compound, case, method, remark, result
bare RuAl(110), "Cl atom (bonded to Sn) of intact adsorbed SnCl4, coverage 1.00 per nm²", PBEsol ΔSCF on r²SCAN+rVV10 geometries, "its lab check passed, but had no case like this; partly dissociated, with a bond stretched by over 18%; at best metastable, as a reacted form is lower; a charge-transfer final state, so the main line may lie higher", "core-level Cl 2p3/2 binding energy (from the Fermi level, calibrated to one measured line) 198.03 eV"
"clean NiSi(010) (Pnma setting, b the shortest axis)", "Cl atom (in Cl4Si2; bonded to Si; one of 2 alike) of reacted Si2Cl6 (split into Cl4Si2 (on Ni and Si) and 2 × Cl (on Si)), coverage 0.89 per nm²", RPBE ΔSCF on r²SCAN+rVV10 geometries, "its lab check passed, but had no case like this; the thin slab distorts; the surface is metastable, as it has a lower form; other products may be lower", "core-level Cl 2p3/2 binding energy (from the Fermi level, calibrated to one measured line) 198.92 eV"
pristine copper (111) substrate, "Cl atom (in ClMoO2; bonded to Mo) of the adsorbed product of the step MoO2Cl2 → MoO2Cl* + Cl*, coverage 1.14 per nm²", r²SCAN ΔSCF on r²SCAN+rVV10 geometries, "its lab check passed, but had no case like this; the product may have lower forms", "core-level Cl 2p3/2 binding energy (from the Fermi level, calibrated to one measured line) 198.48 eV"
amorphous InGaZnO4 with 6.9 OH per nm², "Cl atom (in Cl2Hf; bonded to Hf; one of 2 alike) of the adsorbed product of the step O-H* + O-HfCl3* → (O)2HfCl2* + HCl (earlier: HfCl4 binds at O-H and loses Cl as HCl), coverage 0.86 per nm²", HSE06 ΔSCF on r²SCAN+rVV10 geometries, "its lab check passed, but had no case like this; one small patch, and a learned potential made the glass; the surface is metastable, as it has a lower form; the product may have lower forms", "core-level Cl 2p3/2 binding energy (from the vacuum level of the adsorbate-free surface, calibrated to one measured line) 203.61 eV"
"TiN(111), with a full layer of O in the places of the next N, and H on one O in three", "Cl atom (bonded to Al; accepting an H bond from O; one of 3 alike) of intact adsorbed AlCl3, coverage 1.08 per nm²", RPBE ΔSCF on r²SCAN+rVV10 geometries, "its lab check passed, but had no case like this; an idealized termination", "core-level Cl 2p3/2 binding energy (from the Fermi level, calibrated to one measured line) 199.60 eV"
gaseous tantalum pentachloride (TaCl5), "Cl atom (bonded to Ta; Cl-Ta 2.32 Å; one of 2 alike), isolated molecule", HSE06 ΔSCF on r²SCAN+rVV10 geometries, "its lab check passed, but lacked some of these elements", "core-level Cl 2p3/2 binding energy (from the vacuum level, calibrated to one measured line) 205.58 eV; core-level Cl 2p3/2 binding-energy shift (relative to Cl bonded to H in gaseous HCl) -1.81 eV"
(2×1)-reconstructed Si(100) surface with each dimer atom capped by one Cl, "Cl atom (bonded to Si of the surface; Cl-surface Si 2.08 Å) of reacted Cl2 (split into 2 × Cl (on Si)), coverage 0.85 per nm²", r²SCAN ΔSCF on r²SCAN+rVV10 geometries, other products may be lower, "core-level Cl 2p3/2 binding energy (from the vacuum level of the adsorbate-free surface, calibrated to one measured line) 204.41 eV"
pristine AlN(10-10), "Cl atom (bonded to Al, and to Al of the surface) of intact adsorbed AlMe2Cl, coverage 1.08 per nm²", HSE06 ΔSCF on r²SCAN+rVV10 geometries, "its lab check passed, but had no case like this; at best metastable, as a reacted form is lower", "core-level Cl 2p3/2 binding energy (from the vacuum level of the adsorbate-free surface, calibrated to one measured line) 204.76 eV"
bare InP(110), "Cl atom (bonded to P of the surface) of reacted Cl2 (split into Cl (on In) and Cl (on P)), coverage 0.68 per nm²", PBEsol ΔSCF on r²SCAN+rVV10 geometries, "its lab check passed, but had no case like this; other products may be lower", "core-level Cl 2p3/2 binding energy (from the vacuum level of the adsorbate-free surface, calibrated to one measured line) 204.22 eV"
clean monoclinic ZrO2(-111) slab, "Cl atom (in Cl2Hf; bonded to Hf) of the adsorbed product of the step HfCl3* → HfCl2* + Cl* (earlier: HfCl4 dissociates at its bond to Cl), coverage 0.75 per nm²", PBEsol ΔSCF on r²SCAN+rVV10 geometries, "its lab check passed, but had no case like this; the product may have lower forms", "core-level Cl 2p3/2 binding energy (from the vacuum level of the adsorbate-free surface, calibrated to one measured line) 204.03 eV"
"bare cubic TaN(100), distorted", "Cl atom (bonded to Ta of the surface; Cl-surface Ta 2.35 Å) of reacted Cl2 (split into 2 × Cl (on Ta)), coverage 0.65 per nm²", RPBE ΔSCF on r²SCAN+rVV10 geometries, "its lab check passed, but had no case like this; the thin slab distorts; the surface is metastable, as it has a lower form; the slab is probably too thin, so it may be 0.4 eV off; other products may be lower", "core-level Cl 2p3/2 binding energy (from the Fermi level, calibrated to one measured line) 199.06 eV"
Ir(111)-(2×2) with 0.25 ML of O in fcc sites, "Cl atom (bonded to 2 Ir of the surface) of reacted SiCl4 (split into Cl3Si (on Ir and O) and Cl (on Ir)), coverage 0.98 per nm²", r²SCAN ΔSCF on r²SCAN+rVV10 geometries, "its lab check passed, but had no case like this; other products may be lower", "core-level Cl 2p3/2 binding energy (from the Fermi level, calibrated to one measured line) 198.08 eV"
pristine tungsten (110) substrate, "Cl atom (in Cl3MoO; bonded to Mo, and to 2 W of the surface) of the adsorbed product of the step MoOCl4 → MoOCl3* + Cl*, coverage 0.88 per nm²", PBEsol ΔSCF on r²SCAN+rVV10 geometries, "its lab check passed, but had no case like this; not fully relaxed in its magnetic state; the product may have lower forms", "core-level Cl 2p3/2 binding energy (from the Fermi level, calibrated to one measured line) 199.25 eV"
clean Si-Co-Si trilayer-terminated CoSi2(111), "Cl atom (in C2H6ClSi; bonded to Si) of reacted SiMe2Cl2 (split into C2H6ClSi (on Co) and Cl (on Co and Si)), coverage 0.91 per nm²", PBEsol ΔSCF on r²SCAN+rVV10 geometries, "its lab check passed, but had no case like this; other products may be lower", "core-level Cl 2p3/2 binding energy (from the Fermi level, calibrated to one measured line) 198.33 eV"
"bare, unpassivated (0001) surface of the α polymorph of Al2O3", "Cl atom (bonded to Zr, and to Al of the surface; Cl-Zr 2.58 Å, Cl-surface Al 2.29 Å) of intact adsorbed ZrCl4, coverage 0.73 per nm²", HSE06 ΔSCF on r²SCAN+rVV10 geometries, "its lab check passed, but had no case like this", "core-level Cl 2p3/2 binding energy (from the vacuum level of the adsorbate-free surface, calibrated to one measured line) 205.11 eV"
"hydroxylated monoclinic HfO2(-111), with 2.3 terminal OH and 2.3 bridging OH per nm²", "Cl atom (bonded to Mo, and to Hf of the surface) of intact adsorbed MoO2Cl2, coverage 0.76 per nm²", HSE06 ΔSCF on r²SCAN+rVV10 geometries, "its lab check passed, but had no case like this", "core-level Cl 2p3/2 binding energy (from the vacuum level of the adsorbate-free surface, calibrated to one measured line) 203.78 eV"
OH-terminated α-cristobalite SiO2(101) bearing 4.9 single Si–OH groups per square nanometer, "Cl atom (in ClH2Si; bonded to Si; accepting an H bond from O) of the adsorbed product of the step O-SiMe3* + SiH2Cl2 → O-SiH2Cl* + SiMe3Cl (earlier: SiMe3(NMe2) binds at O-H and loses NMe2 as HNMe2), coverage 0.61 per nm²", r²SCAN ΔSCF on r²SCAN+rVV10 geometries, "its lab check passed, but had no case like this; the product may have lower forms", "core-level Cl 2p3/2 binding energy (from the vacuum level of the adsorbate-free surface, calibrated to one measured line) 205.96 eV"
bare Co(0001), "Cl atom (in Cl2Si; bonded to Si; one of 2 alike) of reacted SiH2Cl2 (split into Cl2Si (on Co) and 2 × H (on Co)), coverage 1.19 per nm²", PBEsol ΔSCF on r²SCAN+rVV10 geometries, "its lab check passed, but had no case like this; other products may be lower", "core-level Cl 2p3/2 binding energy (from the Fermi level, calibrated to one measured line) 198.98 eV"
Ru(0001) with a quarter monolayer of atomic oxygen adsorbed at hcp hollows in a (2×2) arrangement, "Cl atom (in ClHSi; bonded to Si, and to Ru of the surface) of reacted SiH2Cl2 (split into ClHSi (on O and Ru), H (on Ru) and Cl (on Ru)), coverage 0.99 per nm²", r²SCAN ΔSCF on r²SCAN+rVV10 geometries, "its lab check passed, but had no case like this; other products may be lower", "core-level Cl 2p3/2 binding energy (from the Fermi level, calibrated to one measured line) 198.83 eV"
pristine GaN(10-10), "Cl atom (bonded to Ga of the surface) of reacted BCl3 (split into BCl2 (on N) and Cl (on Ga)), coverage 1.01 per nm²", PBEsol ΔSCF on r²SCAN+rVV10 geometries, "its lab check passed, but had no case like this; other products may be lower", "core-level Cl 2p3/2 binding energy (from the vacuum level of the adsorbate-free surface, calibrated to one measured line) 202.95 eV"
β-Si3N4 (0001) with surface densities of 6.0 nm⁻² for NH2 and 6.0 nm⁻² for NH, "Cl atom (no bond to the surface; accepting 5 H bonds from N) of reacted HCl (split into Cl (with no bond to the surface) and H (on N)), coverage 0.67 per nm²", HSE06 ΔSCF on r²SCAN+rVV10 geometries, "its lab check passed, but had no case like this; other products may be lower", "core-level Cl 2p3/2 binding energy (from the vacuum level of the adsorbate-free surface, calibrated to one measured line) 201.27 eV"
pristine NiAl(110), "Cl atom (bonded to Al and 2 Ni of the surface) of adsorbed atomic Cl, coverage 1.08 per nm²", RPBE ΔSCF on r²SCAN+rVV10 geometries, "its lab check passed, but had no case like this", "core-level Cl 2p3/2 binding energy (from the Fermi level, calibrated to one measured line) 198.90 eV"
bare C54-TiSi2(001), "Cl atom (bonded to Si, and to Ti of the surface) of intact adsorbed SiMe3Cl, coverage 0.64 per nm²", RPBE ΔSCF on r²SCAN+rVV10 geometries, "its lab check passed, but had no case like this; the thin slab distorts; the surface is metastable, as it has a lower form; at best metastable, as a reacted form is lower", "core-level Cl 2p3/2 binding energy (from the Fermi level, calibrated to one measured line) 200.69 eV"
pristine platinum (111) substrate, "Cl atom (bonded to 3 Pt of the surface) of the adsorbed product of the step MoO2Cl2 → MoO2Cl* + Cl*, coverage 0.94 per nm²", r²SCAN ΔSCF on r²SCAN+rVV10 geometries, "its lab check passed, but had no case like this; the program warned about the relaxation's electronic state; the product may have lower forms", "core-level Cl 2p3/2 binding energy (from the Fermi level, calibrated to one measured line) 198.39 eV"
bare Mo(110), "Cl atom (bonded to B, and to Mo of the surface; one of 3 alike) of intact adsorbed BCl3, coverage 0.89 per nm²", PBEsol ΔSCF on r²SCAN+rVV10 geometries, "its lab check passed, but had no case like this; at best metastable, as a reacted form is lower", "core-level Cl 2p3/2 binding energy (from the Fermi level, calibrated to one measured line) 199.74 eV"